Cs3H2I [P-3m1] / r2SCAN+rVV10 / volume: 38.8 Å³/atom
Na7CN2 [P-3m1] / r2SCAN / volume: 27.8 Å³/atom
CaMg [Pm-3m] / PBEsol / volume: 30.2 Å³/atom
WMoO6 [P-1] / r2SCAN+U / volume: 13.2 Å³/atom
BaSrPH [P21/c] / r2SCAN+rVV10 / volume: 27.0 Å³/atom
MgCdZn2Te4 [Pm] / r2SCAN+rVV10 / volume: 31.0 Å³/atom
PtGeO4 [Cmmm] / r2SCAN / volume: 10.1 Å³/atom
W4NiP5 [P63/mmc] / r2SCAN / volume: 14.1 Å³/atom
CaGe3Se4 [Cm] / B3LYP / volume: 27.6 Å³/atom
Li3Ti4NbO12 [R3] / r2SCAN / volume: 10.1 Å³/atom
MgTi2C [P63/mmc] / PBEsol / volume: 15.2 Å³/atom
CaMn3O4 [Pm-3m] / r2SCAN+U / volume: 11.6 Å³/atom
BaTiNb2N4 [P4/nmm] / r2SCAN / volume: 14.1 Å³/atom
Sc2ZrN3 [P63/mmc] / r2SCAN / volume: 11.6 Å³/atom
Ra3PbO [P63/mmc] / r2SCAN+rVV10 / volume: 36.1 Å³/atom
CsTi2SbO6 [P-3] / r2SCAN / volume: 17.8 Å³/atom
Sr2LuTaN4 [P2/c] / HSE06 / volume: 14.4 Å³/atom
GaAl3As4 [Pmn21] / r2SCAN+rVV10 / volume: 22.7 Å³/atom
NaLuMg6S8 [P-3m1] / HSE06 / volume: 22.6 Å³/atom
SrBiTi2O6 [Fm-3m] / r2SCAN / volume: 12.1 Å³/atom
V4ReSi3 [I4/mcm] / r2SCAN / volume: 13.2 Å³/atom
Ge7Si5 [P31m] / HSE06 / volume: 21.6 Å³/atom
LiNi3O4 [Pm-3m] / r2SCAN / volume: 8.5 Å³/atom
Ti2Ge3Si [Pmma] / r2SCAN / volume: 15.6 Å³/atom